Calculated properties

## potassium terbium selenide KTbSe4 [P4/nbm], (001) slab
band alignment in G0W0 (on r2SCAN's bands) results
remark: 4f levels left out
G0W0 ionization potential of the most stable surface: 2.19 eV
E_vac − E_CBM (G_0W_0): 0.43 eV

## calcium zirconium oxide Ca3Zr2O7 [Cmcm], (100) slab
band alignment in G0W0 (on r2SCAN's bands) results
remark: about 1.8 eV more on a face of like energy; the crystal distorts in a learned potential
G0W0 ionization potential of the most stable surface: 6.08 eV
E_vac − E_CBM (G_0W_0): 0.31 eV

## Ba(BrO3)2·H2O (20-1) surface [C2/c]
band alignment in G0W0 (on r2SCAN's bands) results
remark: about 0.3 eV less on a face of like energy
G0W0 ionization potential of the most stable surface: 9.27 eV
electron affinity χ of the lowest-energy surface from G_0W_0: 1.69 eV

## Lu2O2S [P-3m1], (01-11) surface
band alignment in G0W0 (on r2SCAN's bands) results
G0W0 ionization potential of the most stable surface: 6.84 eV
E_vac − E_CBM (G_0W_0): 2.07 eV

## WSeS [P-3m1], (0001) surface
band alignment in G0W0 (on r2SCAN's bands) results
remark: about 0.7 eV less on a face of like energy
G0W0 ionization potential of the most stable surface: 5.96 eV
E_vac − E_CBM (G_0W_0): 4.56 eV

## Ba(IO3)2·H2O [C2/c], (20-1) surface
band alignment in G0W0 (on r2SCAN's bands) results
G0W0 ionization potential of the most stable surface: 8.64 eV
electron affinity χ of the lowest-energy surface from G_0W_0: 2.36 eV

## rubidium terbium selenide RbTbSe2 [R-3m], (10-14) slab
band alignment in G0W0 (on r2SCAN's bands) results
remark: 4f levels left out
G0W0 ionization potential of the most stable surface: 5.83 eV
E_vac − E_CBM (G_0W_0): 2.32 eV

## magnesium mercury sulfide MgHgS2 [I-42d], (110) slab
band alignment in G0W0 (on r2SCAN's bands) results
G0W0 ionization potential of the most stable surface: 7.33 eV
E_vac − E_CBM (G_0W_0): 4.61 eV

## MgCd3S4 [P-43m], (110) surface
band alignment in G0W0 (on r2SCAN's bands) results
G0W0 ionization potential of the most stable surface: 7.52 eV
E_vac − E_CBM (G_0W_0): 4.40 eV

## Lu2Si2O7 (110) surface [C2/m]
band alignment in G0W0 (on r2SCAN's bands) results
G0W0 ionization potential of the most stable surface: 9.19 eV
electron affinity χ of the lowest-energy surface from G_0W_0: 1.61 eV

## strontium gallium tantalum oxide Sr2GaTaO6 [I4/m], (001) slab
band alignment in G0W0 (on r2SCAN's bands) results
remark: from the mean of two faces 2.2 eV apart; about 1.9 eV more on a face of like energy
G0W0 ionization potential of the most stable surface: 6.60 eV
E_vac − E_CBM (G_0W_0): 0.24 eV

## defect chalcopyrite ZnGa2S4 (100) surface
band alignment in G0W0 (on r2SCAN's bands) results
remark: about 0.6 eV less on a face of like energy
G0W0 ionization potential of the most stable surface: 8.37 eV
E_vac − E_CBM (G_0W_0): 4.35 eV

## barium neodymium scandium oxide BaNd2Sc2O7 [P42/mnm], (001) slab
band alignment in G0W0 (on r2SCAN's bands) results
remark: from the mean of two faces 1.4 eV apart; 4f levels left out
G0W0 ionization potential of the most stable surface: 5.72 eV
electron affinity χ of the lowest-energy surface from G_0W_0: -0.22 eV

## NaLiGa2Si4O12 [C2], (100) surface
band alignment in G0W0 (on r2SCAN's bands) results
remark: a learned potential puts a cut that couldn't be used 0.23 J/m² lower
G0W0 ionization potential of the most stable surface: 9.90 eV
electron affinity χ of the lowest-energy surface from G_0W_0: 1.87 eV

## gallium aluminum nitride GaAlN2 [Pna21], (100) slab
band alignment in G0W0 (on r2SCAN's bands) results
G0W0 ionization potential of the most stable surface: 7.40 eV
E_vac − E_CBM (G_0W_0): 2.46 eV

## Ba3ZrO5 [I4/mcm], (100) surface
band alignment in G0W0 (on r2SCAN's bands) results
remark: about 1.8 eV more on a face of like energy; the crystal distorts in a learned potential
G0W0 ionization potential of the most stable surface: 3.19 eV
electron affinity χ of the lowest-energy surface from G_0W_0: -1.42 eV